First-principles data

alpha-Al$_{2}$O$_{3}$ in R$\bar{3}$c, no. 167, interstitial Al, charge -2, spin 1/2, about C3 symmetry, nucleus: Al with 6 O at 2.00 to 2.14 Å, 2.41 Å from the atom with the most spin
functional: HSE
remark: the state is in doubt
aluminum-27 nuclear quadrupole coupling eQV_zz/h: -13.5 MHz
asymmetry of the EFG tensor: 0.00
Voronoi spin population of the atom: 0.015 electrons
integrated s spin density inside the atomic PAW sphere: 0.006 electrons
atomic p spin population ρ$_{p}$ (PAW sphere): 0.003 electrons
d-projected spin magnetization within the atom's PAW sphere: 0.001 electrons